First-principles data

According to r²SCAN, an extra Ru atom in amorphous ZrSiO4 (charge 0, mean over cells) (remark: a learned potential made the glass) has a Bader charge of Ru (at the start of migration) of 0.40 e, a net spin moment (at the start of migration) of 0.0 μB, a distance from Ru to its nearest atom (at the start of migration) of 2.08 Å and a strain energy of the glass (at the start of migration) of 1.63 eV.
At the r²SCAN level, a substitutional Ru impurity at the Si site in titanium silicide (TiSi) in Pnma, no. 62 shows a Bader charge of Ru of -1.68 e, a magnetic moment of Ru of 0 μB, a relaxation volume of 5.3 Å³, a shortest Ru-Si distance of 2.43 Å and a shortest Ru-Ti distance of 2.49 Å.
At the r²SCAN on r²SCAN+rVV10 geometries level, a surface Ru atom (bonded to 9 Ru, and to I of the adsorbate; level with the adsorbate-free surface's top heavy atom; one of 8 alike) beside intact adsorbed TiI4 on bare Ru(0001) (coverage 0.99 per nm²) (remark: partly dissociated, with a bond stretched by over 18%; at best metastable, as a reacted form is lower) shows a Bader charge of Ru (ground state) of -0.01 e, a Bader charge of Ru (with the core hole, counting its charge) of -0.28 e and a range of the initial-state Ru 3d5/2 shifts over the like atoms (highest less lowest) of 0.07 eV.
According to r²SCAN, Ru migration by the vacancy mechanism in HfC in Fm-3m (on C's site, paired with a vacancy of C) has a Bader charge of Ru (in the lowest state) of -1.52 e, a magnetic moment of Ru (in the lowest state) of 0 μB, a relaxation volume (in the lowest state) of 15.6 Å³, a shortest Ru-Hf distance (in the lowest state) of 2.34 Å and a shortest Ru-C distance (in the lowest state) of 2.69 Å.
At the r²SCAN on r²SCAN+rVV10 geometries level, a Ru atom (bonded to 4 O) of intact adsorbed RuO4 on adsorbate-free Pt(111) (coverage = 0.94/nm2) shows a Bader charge of Ru (ground state) of 1.92 e, a Bader charge of Ru (with the core hole, counting its charge) of 1.43 e and an adsorbate's gain of Bader electrons with the core hole (which overstates the charge transfer) of 1.14.